Computed values

HSE06 run on C3Nb3Ti [R3m] finished: N(E) within ~0.4 eV of E_F = 0.403 states/eV per atom
AM05 run on A15 GeNb3, substitutional Li on the Ge site (LiGe), 1 out of 8 finished: N(E) within ~0.4 eV of E_F = 1.136 states/eV per atom
PBEsol run on CMgN2 [R-3m], (10-10) surface plane, 5.6 Å thick film (remark: doubtful: the cells may differ in a second way, such as a distortion that only some of them made, so their differences needn't come from the stated change) finished: E_vac − E_CBM = 4.07 eV
optB88-vdW run on BaZnS2 [P42/m] finished: mean atomic volume = 31.7 Å^3/atom
MS-B86bl run on GeHf, thin (001)-oriented layer, ~10 Å thick finished: work function = 3.42 eV
PBEsol+DMFT run on IrNb3 [Pm-3n], substitutional Ag on the Ir site (AgIr), 1 out of 8 finished: largest screened d-shell local moment in the paramagnetic phase = 0.090 Bohr magnetons, max. instantaneous d moment = 1.731 Bohr magnetons
r2SCAN run on Hf3ZrPd2 [P4mm], neutral Zr-on-Hf antisite (next to 5 Hf, 4 Pd and 4 Zr), 24-atom cell finished: mean outward relaxation of the nearest neighbours around the defect = 0.013 Å, maximum atomic displacement in the host lattice = 0.028 Å
MS1 run on Hf4InTe8 [R-3m], neutral missing Hf atom (VHf) (site 2 of 2), vs. pure elements, 26 atoms/cell (remark: doubtful: it includes the strain energy of another functional's geometry) finished: defect formation enthalpy ΔH_f = 3.89 eV
N12-SX run on Al3As2InP2 [Cm], (010) surface plane, 6.0 Å thick film finished: E_vac − E_CBM = 4.73 eV
r2SCAN run on corundum-type In2O3, substitutional Ir on the In site (IrIn), 1 out of 12 finished: total spin moment m_s of the cell = 0.062 Bohr magnetons, maximum local spin moment = 0.037 Bohr magnetons
PBEsol run on CrHfN4VZr [Pmm2] finished: Poisson's ratio (Hill) = 0.252, longitudinal sound velocity v_l (polycrystalline) = 7.308 km s⁻¹, transverse sound velocity v_t of the polycrystalline aggregate = 4.207 km s⁻¹, Debye temperature derived from elastic moduli = 642.1 K
r2SCAN+rVV10 run on MnNiSe2 [P-3m1], neutral missing Se atom (VSe), 36-site supercell finished: N(E) within ~0.4 eV of E_F = 0.539 states/eV per atom, spin polarization near the Fermi level = -20.33 %, total spin moment m_s of the cell = 57.37 Bohr magnetons, maximum local spin moment = 4.546 Bohr magnetons
LDA run on Au4GeMg2S6Se2Si [Cm] finished: effective mass of electrons = 0.39 m₀
HSE06 run on Ir7Rh3 [C2/m], (100) surface, 13.5 Å film (remark: doubtful: it includes the strain energy of another functional's geometry) finished: specific surface energy = 3.05 J/m^2
r2SCAN run on Hf3O12SnZn4 [P-1] (remark: doubtful) finished: harmonic average of the effective mass of holes over crystal directions = 1.089 m₀
r2SCAN run on Cr2W [P6_3/mmc] finished: mean atomic volume = 12.9 Å^3/atom